Calculated properties

According to LAK on r²SCAN geometries, an In atom (neighbours O at 2.06, 2.07, 2.17, 2.21 and 2.49 Å; nearest metal Zn at 3.09 Å; 2.6 Å from the defect) at an O vacancy (charge +1; the missing O was bonded to 2 In, 1 Ga and 1 Zn; nearest metals Ga at 1.5 Å, Zn at 2.0 Å, In at 2.1 Å, In at 2.6 Å and Zn at 3.3 Å) in InGaZnO₄ (amorphous, quench rate = 3 K/ps) (remark: not checked against measurements; a learned potential made the glass; the isotropic part lacks core polarization; this form is never the stable one in HSE06) has an isotropic ¹¹⁵In hyperfine coupling of 35.9 MHz, a principal ¹¹⁵In hyperfine value (smallest in size) of 32.3 MHz, a principal ¹¹⁵In hyperfine value (middle in size) of 34.0 MHz and a principal ¹¹⁵In hyperfine value (largest in size) of 41.5 MHz.